We ran r2SCAN+rVV10 on a surface N atom (bonded to H and 2 Si; 0.3 Å below the adsorbate-free surface's top heavy atom) beside reacted HF (split into F (on Si) and H (on N)) on pristine (0001) facet of β-phase Si3N4 (coverage 0.67 per nm²) (remark: the surface is metastable, as it has a lower form; other products may be lower) and found that its bonded N–H distance is 1.01 angstrom, its length of the shortest nitrogen–silicon bond is 1.70 angstrom and its max. N-Si bond distance is 1.72 angstrom. We ran r2SCAN+rVV10 on an N atom (bonded to H, C and N) of intact adsorbed 1,2,4-triazole on dried amorphous SiO2 surface with strained, exposed Si and a free OH density of 1.4 nm⁻² (coverage 0.69 per nm²) (remark: one small patch, and a learned potential made the glass; the surface is metastable, as it has a lower form) and found that its bonded N–H distance is 1.01 angstrom, its bonded N–C distance is 1.33 angstrom, its N-N bond distance is 1.36 angstrom and its z − z(top heavy atom of the adsorbate-free surface) is 1.9 angstrom. When an N atom (bonded to 2 H, and to Ti of the surface) of intact adsorbed NH2 on pristine TiN (100) facet (coverage 0.86 per nm²) is calculated with r2SCAN+rVV10, the bonded N–H distance is 1.01 angstrom, the interatomic distance of the N-Ti bond (adsorbate to substrate) is 1.94 angstrom and the z − z(top heavy atom of the adsorbate-free surface) is 2.1 angstrom.